DFT results

| compound | system | method | remark | result |
|---|---|---|---|---|
| F-terminated monoclinic HfO$_{2}$(001) (7.6 bridging F/nm²) | O atom (bonded to N, and to Hf of the surface) of intact adsorbed N2O, coverage 0.95 per nm² | HSE06 ΔSCF on r²SCAN+rVV10 geometries | its lab check passed, but had no case like this; one of several forms of this termination; the surface is metastable, as it has a lower form | O 1s binding energy (referenced to the vacuum level of the adsorbate-free surface, calibrated to one measured line) 541.51 eV; O 1s core-level shift with respect to the substrate line 5.03 eV |
| dissociation of adsorbed CH$_{3}$CH$_{2}$OH into adsorbed CH$_{3}$CH$_{2}$O and H on CH$_{2}$CHCH$_{2}$-precovered Ir(111) (2.9 CH$_{2}$CHCH$_{2}$ per nm²) | 1.03 nm² cell | rev-vdW-DF2 | this method missed its lab check on clean surfaces' barriers | E$_{a}$ from the adsorbed reactant 0.63 eV |